Computed values

Calculations on AgSCl (Cm) with r2SCAN+rVV10 yield a nearest-neighbour spacing d(S–S) of 1.96 Å, a distance between the nearest silver and sulfur atoms of 2.50 Å and a distance between the nearest silver and chlorine atoms of 2.51 Å.
Calculations on Ni2ScLa (R-3m) with r²SCAN yield a distance between the nearest scandium and nickel atoms of 2.62 Å and a distance between the nearest lanthanum and nickel atoms of 2.96 Å.
With r²SCAN, we obtain for TaCo2Cu (P4/mmm) a distance between the nearest cobalt and copper atoms of 2.53 Å and a distance between the nearest tantalum and cobalt atoms of 2.53 Å.
With r²SCAN, we obtain for Zn4Cu2Sr3 (C2/m) a distance between the nearest copper and zinc atoms of 2.51 Å and a distance between the nearest strontium and zinc atoms of 3.20 Å.
Calculations on MgYbRb2As2 (P-4m2) with r2SCAN+rVV10 yield a distance between the nearest magnesium and arsenic atoms of 2.83 Å, a distance between the nearest ytterbium and arsenic atoms of 2.83 Å and a distance between the nearest rubidium and arsenic atoms of 3.61 Å.
Calculations on W2NbTa3 (P4/mmm) with r²SCAN yield a distance between the nearest tantalum and tungsten atoms of 2.78 Å and a distance between the nearest tantalum and niobium atoms of 2.87 Å.
Calculations on Sc2Rh4GaGe (P4/mmm) with r²SCAN yield a distance between the nearest rhodium and gallium atoms of 2.68 Å, a distance between the nearest rhodium and germanium atoms of 2.68 Å and a distance between the nearest scandium and rhodium atoms of 2.68 Å.
Calculations on La2Sr (P-3m1) with r²SCAN yield a nearest-neighbour spacing d(La–La) of 3.71 Å and a nearest-neighbour spacing d(Sr–Sr) of 3.93 Å.
Calculations on Pt8Rh (I4/mmm) with r²SCAN yield a nearest-neighbour spacing d(Pt–Pt) of 2.75 Å and a distance between the nearest rhodium and platinum atoms of 2.76 Å.
With r²SCAN, we obtain for Au2IrLa8C (P-1) a distance between the nearest lanthanum and carbon atoms of 2.54 Å, a distance between the nearest lanthanum and iridium atoms of 2.78 Å and a distance between the nearest lanthanum and gold atoms of 3.06 Å.
With r²SCAN, we obtain for La3PdIn11 (P4/mmm) a distance between the nearest palladium and indium atoms of 2.81 Å, a nearest-neighbour spacing d(In–In) of 2.99 Å and a distance between the nearest lanthanum and indium atoms of 3.32 Å.
With r²SCAN, we obtain for Ca2MgB2O6 (R-3m) a distance between the nearest boron and oxygen atoms of 1.37 Å, a distance between the nearest magnesium and oxygen atoms of 2.04 Å and a distance between the nearest calcium and oxygen atoms of 2.54 Å.
With r2SCAN+rVV10, we obtain for ThCs2IBr5 (I4mm) a distance between the nearest thorium and bromine atoms of 2.83 Å, a distance between the nearest thorium and iodine atoms of 3.07 Å and a distance between the nearest cesium and bromine atoms of 3.96 Å.
Calculations on Nb2CSb2 (R-3m) with r2SCAN+rVV10 yield a distance between the nearest niobium and carbon atoms of 2.20 Å and a distance between the nearest niobium and antimony atoms of 2.99 Å.
Calculations on K3PuCl6 (R-3) with r2SCAN+U yield a distance between the nearest plutonium and chlorine atoms of 2.73 Å and a distance between the nearest potassium and chlorine atoms of 3.11 Å.
With r²SCAN, we obtain for NaTmSe2O8 (P-1) a distance between the nearest selenium and oxygen atoms of 1.61 Å, a distance between the nearest thulium and oxygen atoms of 2.27 Å and a distance between the nearest sodium and oxygen atoms of 2.28 Å.
With r²SCAN, we obtain for RuMoV2 (P4/mmm) a distance between the nearest vanadium and molybdenum atoms of 2.62 Å and a distance between the nearest vanadium and ruthenium atoms of 2.62 Å.
With r2SCAN+U+rVV10, we obtain for Fe7Sb10O18Br8 (P-1) a distance between the nearest iron and oxygen atoms of 1.91 Å, a distance between the nearest antimony and oxygen atoms of 1.94 Å and a distance between the nearest iron and bromine atoms of 2.61 Å.
Calculations on VK2Cl6 (Pnnm) with r2SCAN+U+rVV10 yield a distance between the nearest vanadium and chlorine atoms of 2.30 Å and a distance between the nearest potassium and chlorine atoms of 3.25 Å.
Calculations on Ba6Se3I2 (C2/m) with r2SCAN+rVV10 yield a distance between the nearest barium and selenium atoms of 3.23 Å and a distance between the nearest barium and iodine atoms of 3.51 Å.
Calculations on PtNbGe (Pnma) with r²SCAN yield a distance between the nearest platinum and germanium atoms of 2.44 Å and a distance between the nearest niobium and germanium atoms of 2.70 Å.
With r2SCAN+rVV10, we obtain for GdDySe2I2 (Pmm2) a distance between the nearest dysprosium and selenium atoms of 2.84 Å, a distance between the nearest gadolinium and selenium atoms of 2.85 Å, a distance between the nearest dysprosium and iodine atoms of 3.03 Å and a distance between the nearest gadolinium and iodine atoms of 3.05 Å.
With r²SCAN, we obtain for Sc3Co4Ga2 (C2/m) a nearest-neighbour spacing d(Co–Co) of 2.27 Å, a distance between the nearest cobalt and gallium atoms of 2.41 Å and a distance between the nearest scandium and cobalt atoms of 2.51 Å.
Calculations on CuPd8Y3 (R3m) with r²SCAN yield a nearest-neighbour spacing d(Pd–Pd) of 2.65 Å, a distance between the nearest palladium and copper atoms of 2.81 Å and a distance between the nearest yttrium and palladium atoms of 2.93 Å.
With r²SCAN, we obtain for hexagonal α-aluminum sulfide a distance between the nearest aluminum and sulfur atoms of 2.23 Å.
Calculations on Ag2PdY3 (P4/mmm) with r²SCAN yield a distance between the nearest yttrium and palladium atoms of 3.05 Å and a distance between the nearest yttrium and silver atoms of 3.12 Å.
Calculations on La4Br5Cl (C2/m) with r2SCAN+rVV10 yield a distance between the nearest lanthanum and chlorine atoms of 2.82 Å and a distance between the nearest lanthanum and bromine atoms of 3.02 Å.
Calculations on SnAm2S5 (Pbam) with r²SCAN yield a distance between the nearest tin and sulfur atoms of 2.52 Å and a distance between the nearest americium and sulfur atoms of 2.78 Å.
With r2SCAN+rVV10, we obtain for C14H12N2O3S (P-1) a distance between the nearest hydrogen and oxygen atoms of 1.00 Å, a distance between the nearest carbon and hydrogen atoms of 1.08 Å, a distance between the nearest carbon and nitrogen atoms of 1.30 Å, a distance between the nearest carbon and oxygen atoms of 1.34 Å, a nearest-neighbour spacing d(C–C) of 1.38 Å and a distance between the nearest oxygen and sulfur atoms of 1.43 Å.
Calculations on In2BaSb (P4mm) with r2SCAN+rVV10 yield a distance between the nearest indium and antimony atoms of 3.11 Å and a distance between the nearest barium and antimony atoms of 3.51 Å.
Calculations on CoNiZn2 (P4/mmm) with r²SCAN yield a distance between the nearest nickel and zinc atoms of 2.48 Å and a distance between the nearest cobalt and zinc atoms of 2.55 Å.
Calculations on In2NiCoLa6 (P-1) with r²SCAN yield a distance between the nearest lanthanum and cobalt atoms of 2.55 Å, a distance between the nearest lanthanum and nickel atoms of 2.65 Å and a distance between the nearest lanthanum and indium atoms of 3.44 Å.